Simulation summary

DFT (PBEsol) run on PdNi4, (100) film, about 7 Å thick ({211} on the underlying cubic axes), with Co for the outermost Ni finished: mean nearest-neighbour (NN) spacing = 2.391 Å, distance between the outermost atomic planes = 6.097 Å, shortest interatomic distance between a substituted site and the remainder of the film = 2.334 Å
r2SCAN+rVV10 run on CoZrSi (P4/nmm, no. 129), (100) slab, d_slab = 9.3 Å finished: electronic density of states near the Fermi level (within about 0.2 eV) = 0.663 states/eV per atom
SevenNet-0 (machine-learned potential) run on In₂Ir₃V (P4/mmm, no. 123) finished: E_form = -0.20 eV per atom
r2SCAN meta-GGA run on Sn₄Pt₃IrMn₄ (P-43m, no. 215) finished: Poisson's ratio ν_H in the Hill approximation = 0.379, isotropic aggregate V_P = 3.900 km/s, v_t (polycrystal) = 1.719 km/s, Debye temperature (elastic) = 213.6 K
r2SCAN+D3(BJ) run on YHOS (P2₁/m, no. 11), Zr_Y, 1 in every 8 substituted finished: total magnetization of the cell = 1 Bohr magnetons, max. atomic spin moment m_s = 0.452 Bohr magnetons
DFT (PBEsol) run on RuPd2NiGe2 (P42/nmc) finished: E_form = -0.33 eV per atom
HISS run on SnBe₂SiP₄ (I-4, no. 82), (100) slab, d_slab = 13.1 Å finished: calculated electronic band gap = 0.25 eV
DFT (PBEsol) run on Ba4Ga (I4/m), (001) surface, 12.5 Å film finished: electronic density of states near the Fermi level (within about 0.2 eV) = 1.345 states/eV per atom
WC run on Ba2LaNbO6 (R-3), Ti substituting for Nb, 1 in 4 finished: total magnetization of the cell = 0.999 Bohr magnetons, max. atomic spin moment m_s = 0.123 Bohr magnetons
DFT (PBEsol) run on ZnCa (Cmcm, no. 63), Hᵢ⁰, supercell size: 24 atoms finished: electronic density of states near the Fermi level (within about 0.4 eV) = 0.734 states/eV per atom
DFT (PBEsol) run on Sr₂P₂O₇ (C2/m, no. 12), (110) slab, d_slab = 5.7 Å finished: electron affinity (EA) = 1.49 eV
HSE06+D3 run on SrH₂S₂ (P-3m1, no. 164) finished: calculated electronic band gap = 4.71 eV